DFT results

With SevenNet-0 (machine-learned potential), we obtain for BaAg$_2$IrF$_8$ (barium silver iridium fluoride) [P2/m] (+4.5% biaxial strain in the (100) plane, other dimensions held) a ΔE vs. the undeformed cell of 17.97 meV per atom and an average of the two in-plane principal stresses (tension taken as positive) of 3.466 GPa.

Calculations on β-cristobalite silica [I-42d] (+2.4% biaxial strain in the (100) plane, other dimensions held) with DFT (r2SCAN) yield a ΔE vs. the undeformed cell of 5.304 meV per atom and an average of the two in-plane principal stresses (tension taken as positive) of 2.630 GPa.